DFT results

Crystal & Symmetry & Functional & Remark & Result \\
\hline
Au₃Li₄ & No. 71 & PET-OMat-S (machine-learned potential) & without LO-TO splitting & maximum zone-center phonon frequency (no LO-TO splitting) 413 cm^-1 \\
Sb₂O₃ & No. 186 & PBEsol & - & reciprocal of the direction-averaged inverse hole effective mass 0.877 m_e \\